Within PBEsol, the (112̄0) surface of LaCrAs₂ (lanthanum chromium arsenide) (R3̄m, rhombohedral) (slab thickness = 6.0 Å) is found to have a surface energy per unit area of 1.2 J/m^2.

Within LDA, the (110) surface of intermetallic Co₃Cu₂Al₈ (Cmmm, orthorhombic) (slab thickness = 13.1 Å) (remark: doubtful: it includes the strain energy of another functional's geometry) is found to have a surface energy per unit area of 1.6 J/m^2.

Within MACE-MPA-0 (machine-learned potential), the (112̄0) surface of ordered In₀.₄Al₀.₆P (R3m, rhombohedral) (slab thickness = 8.0 Å) is found to have a surface energy per unit area of 0.6 J/m^2.

The (001) surface of LaCo₄B₄ (lanthanum cobalt boride) (P4₂/n, tetragonal) (slab thickness = 7.5 Å) was studied in MS-PBEl (remark: doubtful: it includes the strain energy of another functional's geometry), where its surface energy per unit area equals 2.5 J/m^2.

The (101̄0) surface of La₂Rh₃Ge (lanthanum rhodium germanide) (P6₃/mmc, hexagonal) (slab thickness = 4.9 Å) was studied in r2SCAN, where its surface energy per unit area equals 1.3 J/m^2.

The (100) surface of LaZnAs2 (P4/nmm) (8.1 Å film) was studied in GAM (remark: doubtful: it includes the strain energy of another functional's geometry), where its surface energy per unit area equals 0.3 J/m^2.

Within HSE06, the (110) surface of ordered GeS₀.₅Te₀.₅ (P2₁/m, monoclinic) (slab thickness = 6.6 Å) is found to have a surface energy per unit area of 0.1 J/m^2.

The (010) surface of intermetallic Co₅CuAl₆ (Cmmm, orthorhombic) (slab thickness = 6.1 Å) was studied in EAM (force field), where its surface energy per unit area equals 1.4 J/m^2.

The (100) surface of intermetallic Hf₃RhCo₂ (Cmmm, orthorhombic) (slab thickness = 9.0 Å) was studied in optPBE-vdW (remark: doubtful: it includes the strain energy of another functional's geometry), where its surface energy per unit area equals 1.6 J/m^2.

Within PET-OMat-S (machine-learned potential), the (100) surface of BaAg₂Ge₂ (barium silver germanide) (I4/mmm, tetragonal) (slab thickness = 6.8 Å) is found to have a surface energy per unit area of 0.7 J/m^2.

Within mBEEF, the (001) surface of Ru5Pt4 (I4/mmm) (7.6 Å film) (remark: doubtful: it includes the strain energy of another functional's geometry) is found to have a surface energy per unit area of 2.7 J/m^2.

Within r²SCAN+D3(BJ)-ATM, the (010) surface of double perovskite O₆Sr₂TaY (slab thickness = 11.7 Å) is found to have a surface energy per unit area of 1.4 J/m^2.

The (101̄0) surface of Ti₂Co₃Ge (titanium cobalt germanide) (P6₃/mmc, hexagonal) (slab thickness = 12.5 Å) was studied in HSE06 (remark: doubtful: it includes the strain energy of another functional's geometry), where its surface energy per unit area equals 2.7 J/m^2.

The (101̄0) surface of intermetallic Pd₂Au₃CuSn₆ (P3̄m1, trigonal) (slab thickness = 10.9 Å) was studied in r2SCAN, where its surface energy per unit area equals 0.8 J/m^2.

Within HSE06, the (110) surface of intermetallic Hf₄RuZn₃ (P4/mmm, tetragonal) (slab thickness = 9.2 Å) (remark: doubtful: it includes the strain energy of another functional's geometry) is found to have a surface energy per unit area of 1.9 J/m^2.

Within HSE12s, the (110) surface of Mg3La4Ge (P4/mmm) (13.9 Å film) (remark: doubtful: it includes the strain energy of another functional's geometry) is found to have a surface energy per unit area of 0.8 J/m^2.

Within HSE06, the (010) surface of intermetallic Y₃Cu₄Zn₂ (C2/m, monoclinic) (slab thickness = 4.3 Å) (remark: doubtful: it includes the strain energy of another functional's geometry) is found to have a surface energy per unit area of 1.2 J/m^2.

Within MS0, the (010) surface of intermetallic Ba₅RhAu₂ (Pbam, orthorhombic) (slab thickness = 13.4 Å) (remark: doubtful: it includes the strain energy of another functional's geometry) is found to have a surface energy per unit area of 0.2 J/m^2.

Within MACE-MPA-0 (machine-learned potential), the (112̄0) surface of NO₂Ti₆ (P3̄1m, trigonal) (slab thickness = 5.1 Å) is found to have a surface energy per unit area of 2.2 J/m^2.

The (110) surface of NbRh4Al5 (P4/mmm) (8.3 Å film) was studied in PBEsol, where its surface energy per unit area equals 2.1 J/m^2.

Within SevenNet-l3i5 (machine-learned potential), the (010) surface of Ba2CaMoO6 (C2/m) (8.8 Å film) is found to have a surface energy per unit area of 0.9 J/m^2.

The (101) surface of LaOPZn (P4/nmm, tetragonal) (slab thickness = 7.3 Å) was studied in r2SCAN, where its surface energy per unit area equals 0.9 J/m^2.

The (110) surface of intermetallic Co₂Pd₂Ni (I4mm, tetragonal) (slab thickness = 7.4 Å) was studied in MACE-MPA-0 (machine-learned potential), where its surface energy per unit area equals 1.8 J/m^2.

The (001) surface of AgCu3 (Imma) (7.4 Å film) was studied in PBEsol, where its surface energy per unit area equals 1.3 J/m^2.

Within PBEsol, the (100) surface of ZrGaSe (zirconium gallium selenide) (P4/nmm, tetragonal) (slab thickness = 7.3 Å) is found to have a surface energy per unit area of 1.5 J/m^2.

Within PBEsol, the (100) surface of Cs₄HITe (I4mm, tetragonal) (slab thickness = 8.5 Å) is found to have a surface energy per unit area of 0.2 J/m^2.

The (11-20) surface of Li2BaCaP2 (P-3m1) (4.4 Å film) was studied in HSE06, where its surface energy per unit area equals 0.7 J/m^2.

The (110) surface of ordered Cd₀.₅Hg₀.₅Te (I4̄2d, tetragonal) (slab thickness = 11.5 Å) was studied in Stillinger-Weber (force field), where its surface energy per unit area equals 0.5 J/m^2.

Within SevenNet-l3i5+D3(BJ) (machine-learned potential), the (001) surface of BaO₄Te (P2₁/c, monoclinic) (slab thickness = 6.8 Å) is found to have a surface energy per unit area of 0.6 J/m^2.

The (110) surface of TiCo2Sn (P4/mmm) (6.5 Å film) was studied in PET-OMat-S (machine-learned potential), where its surface energy per unit area equals 1.1 J/m^2.

Within r2SCAN, the (110) surface of intermetallic MgNi₂Al (P4/mmm, tetragonal) (slab thickness = 8.1 Å) is found to have a surface energy per unit area of 1.6 J/m^2.

Within LDA, the (11-20) surface of UCuGa (P63/mmc) (9.1 Å film) (remark: doubtful: it includes the strain energy of another functional's geometry) is found to have a surface energy per unit area of 1.7 J/m^2.